Simulation summary

Within rVV10, FeI$_{3}$ (space group R$\bar{3}$) is found to have a net spin moment of 0.25 μB per atom.
Co3CuN (space group Pm-3m) was studied in PBEsol+DMFT, where its highest long-lived on-site d-electron moment in the paramagnetic (PM) phase equals 0.872 μB, its highest instantaneous on-site magnetic moment of the d electrons equals 1.604 μB and its quasiparticle mass renormalisation equals 2.910.
Within TASK, Sc4Te3Se (space group Cmmm) (-1.2% uniaxial strain along [100]) is found to have a mean density of states in a window of roughly ±0.2 eV centred on E$_{F}$ of 0.585 states/eV per atom.
InAu$_{5}$Co$_{4}$ (space group P4/mmm) was studied in PBEsol+DMFT, where its calculated E$_{g}$ equals 0.00 eV.